We ran G₀W₀@HSE06 on Ni2Mn3O8 (space group C2/m) (start: HSE06) and found that its band gap by G0W0 from HSE06 is 3.16 eV, its least direct gap within one spin by G0W0 from HSE06 is 3.34 eV, its splitting of the conduction edge between the spins by G0W0 from HSE06 is 0.08 eV and its splitting of the valence edge between the spins by G0W0 from HSE06 is 0.04 eV.